PBEsol run on trigonal Cu₂MoTi₃ (P-3m1), on the lattice of Ti3MoAl2 finished: electronic density of states near the Fermi level (within about 0.2 eV) = 1.207 states/eV per atom
r2SCAN run on orthorhombic NiCo₂Zr₂ (Immm) finished: enthalpy of formation = -0.22 eV atom⁻¹